Simulation summary

Sc4N2Se3 (C2/m), (010) surface, 3.7 Å film by HSEsol => theoretical energy band gap 3.57 eV